Simulation summary

Er-substituted polar orthorhombic HfO2 with Er on 6.25% of cation sites and 1.56% of the O sites vacant to compensate it, relaxed lattice parameters and positions (zero stress), one Hf30Er2O63 SQS, no configurational averaging; r2SCAN+rVV10; density ρ: 10.390 g/cm³; effective IR-active phonon frequency: 306 cm-1
solid Sn2(OiPr)2Cl2, P21/c phase, molecular solid, 2 formula units in each primitive cell; rev-vdW-DF2; density ρ: 2.390 g/cm³; length of the crystallographic unique axis: 10.184 Å; lowest optic mode frequency at the Brillouin-zone centre: 14 cm-1
P21/c monoclinic phase of Hf0.5Zr0.5O2 with Sr dopants at 6.25% of cation sites and charge-neutralizing O vacancies at 3.12% of sites, epitaxially strained to the (001) plane of the polar phase at -2% biaxial strain, in its own lowest-energy orientation, single Hf15Zr15Sr2O62 SQS; r2SCAN+rVV10; density ρ: 7.960 g/cm³; effective IR-active phonon frequency: 349 cm-1
tetragonal (P42/nmc) Hf0.5Zr0.5O2, clamped to the polar phase's (111) plane at +1% biaxial strain, in its own lowest orientation, one quasi-random Hf16Zr16O64 cell; r2SCAN+rVV10; density ρ: 8.252 g/cm³; effective IR-active phonon frequency: 159 cm-1
silicon-doped ZrO2, monoclinic P21/c polymorph, 6.25% cation-site doping, epitaxially strained to the (111) plane of the polar phase at -2% biaxial strain, in its own lowest-energy orientation, single Zr30Si2O64 SQS; r2SCAN+rVV10 (remark: the monoclinic phase is strongly distorted); density ρ: 5.690 g/cm³; effective IR-active phonon frequency: 322 cm-1
wurtzite ZnO with Hf on 4.17% of the cation sites and compensating vacancies on 4.17% of the cation sites, stress-free, one quasi-random Zn44Hf2O48 cell; r2SCAN+rVV10; density ρ: 5.909 g/cm³; effective polar phonon frequency (⊥ c): 387 cm-1; ω_eff,∥ of the polar phonons (∥ c): 343 cm-1
Ta/N co-substituted tetragonal Hf0.5Zr0.5O2 of space group P42/nmc, with Ta on 3.12% of cation sites and N on 1.56% of anion sites, relaxed lattice parameters and positions (zero stress), one Zr16Hf15TaO63N SQS, no configurational averaging; r2SCAN+rVV10; density ρ: 8.325 g/cm³; effective IR-active phonon frequency: 171 cm-1
t-phase ZrO2 (space group P42/nmc) with 6.25 cation% Ce, epitaxially strained to the (111) plane of the polar phase at -1% biaxial strain, in its own lowest-energy orientation, single Zr30Ce2O64 SQS; r2SCAN+rVV10; density ρ: 6.198 g/cm³; effective IR-active phonon frequency: 211 cm-1
wz-GaN:Zn,Mo with 25% Zn and 8.33% Mo as percentages of all cation sites, relaxed lattice parameters and positions (zero stress), one Ga32Zn12Mo4N48 SQS, no configurational averaging; r2SCAN+rVV10; density ρ: 6.019 g/cm³
tetragonal (P42/nmc) ZrO2 with Al on 6.25% of the cation sites and Ta on 6.25% of the cation sites, clamped to the polar phase's (001) plane at +2% biaxial strain, in its own lowest orientation, one quasi-random Zr28Al2Ta2O64 cell; r2SCAN+rVV10 (remark: the tetragonal cell is distorted, and is tetragonal only on average); density ρ: 5.990 g/cm³; effective IR-active phonon frequency: 271 cm-1
wurtzite AlN doped with 4.17% Sb on the cation sites, relaxed lattice parameters and positions (zero stress), one Al46Sb2N48 SQS, no configurational averaging; r2SCAN+rVV10; density ρ: 3.510 g/cm³; effective polar phonon frequency (⊥ c): 651 cm-1; ω_eff,∥ of the polar phonons (∥ c): 549 cm-1
polar orthorhombic (Pca21) Hf0.5Zr0.5O2 with Sr on 3.12% of the cation sites and compensating vacancies on 1.56% of the O sites, (111) film at -3% biaxial strain, one quasi-random Zr16Hf15SrO63 cell; r2SCAN+rVV10; density ρ: 8.331 g/cm³; effective IR-active phonon frequency: 316 cm-1
intermetallic Al3Nb [I4/mmm], atomic site-swapping disorder, D0₂₂ structure, long-range order parameter S = 0.89, with 1 for perfect order and 0 for a random alloy; DFT (PBEsol); density ρ: 4.54 g/cm³; volume change relative to the perfect crystal with the same number of lattice sites (uncertainty at least 0.5 percentage points): 1.3 %
t-phase HfO2 (space group P42/nmc) with 6.25 cation% Sn, epitaxially strained to the (111) plane of the polar phase at -2% biaxial strain, in its own lowest-energy orientation, single Hf30Sn2O64 SQS; r2SCAN+rVV10 (remark: the tetragonal cell is distorted, and is tetragonal only on average); density ρ: 10.116 g/cm³; effective IR-active phonon frequency: 286 cm-1
Gd-doped, O-deficient tetragonal Hf0.5Zr0.5O2 (P42/nmc) with Gd on 6.25% of cation sites and compensating vacancies on 1.56% of O sites, epitaxially strained to the (111) plane of the polar phase at +1% biaxial strain, in its own lowest-energy orientation, single Hf15Zr15Gd2O63 SQS; r2SCAN+rVV10 (remark: the tetragonal cell is distorted, and is tetragonal only on average); density ρ: 8.192 g/cm³; effective IR-active phonon frequency: 223 cm-1
Y-substituted polar orthorhombic Hf0.5Zr0.5O2 with Y on 6.25% of cation sites and 1.56% of the O sites vacant to compensate it, (001) film, εxx = εyy = -3%, single SQS cell (Hf15Zr15Y2O63); r2SCAN+rVV10; density ρ: 8.345 g/cm³; effective IR-active phonon frequency: 325 cm-1